First-principles data

RPBE gives a vanadium substitutional in Au a m_loc (solute) of 2.5 μB and a defect-induced change in total magnetic moment of 3.3 μB.
RPBE predicts that an Au(Ni) center in Ni has a m_loc (solute) of 0.0 μB and a defect-induced change in total magnetic moment of -1.0 μB.
r²SCAN gives the (O(N)–V(N)) defect complex in θ-TaN (minimum-energy geometry along the jump path) (remark: a doubtful electronic state; not checked against measurements) a m_loc (solute) of 0.0 μB and a defect-induced change in total magnetic moment of 1.4 μB.
RPBE gives an Al(Fe) center in bcc Fe a m_loc (solute) of -0.1 μB and a defect-induced change in total magnetic moment of -1.6 μB.
RPBE gives Pd on Co's site in Co [Fm-3m] a m_loc (solute) of 0.3 μB and a defect-induced change in total magnetic moment of -1.5 μB.
RPBE gives Ni on Pt's site in Pt [Fm-3m] a m_loc (solute) of 0.9 μB and a defect-induced change in total magnetic moment of 4.1 μB.
RPBE gives a Cr(Al) center in Al a m_loc (solute) of 2.4 μB and a defect-induced change in total magnetic moment of 2.5 μB.
GGA-PBEsol gives Mn on Nb's site next to a vacancy of Nb in Nb [Im-3m] (in the lowest form on its migration path) a m_loc (solute) of 0.0 μB and a defect-induced change in total magnetic moment of 0.0 μB.
r²SCAN predicts that a Cr(Ru) center in Ru has a m_loc (solute) of 2.0 μB and a defect-induced change in total magnetic moment of 0.9 μB.
RPBE gives the (In(Ti)–V(Ti)) defect complex in α-Ti (minimum-energy geometry along the jump path) a m_loc (solute) of 0.0 μB and a defect-induced change in total magnetic moment of 0.0 μB.
GGA-PBEsol gives a Mo(Ag) center in Ag a m_loc (solute) of 2.0 μB and a defect-induced change in total magnetic moment of 2.7 μB.
r²SCAN gives Co on Ta's site in Ta [Im-3m] a m_loc (solute) of 1.4 μB and a defect-induced change in total magnetic moment of 0.2 μB.
RPBE gives Mn on Cu's site next to a vacancy of Cu in Cu [Fm-3m] (in the lowest form on its migration path) a m_loc (solute) of 3.8 μB and a defect-induced change in total magnetic moment of 4.4 μB.
RPBE gives the (Co(Ir)–V(Ir)) defect complex in Ir (minimum-energy geometry along the jump path) a m_loc (solute) of 1.6 μB and a defect-induced change in total magnetic moment of 1.9 μB.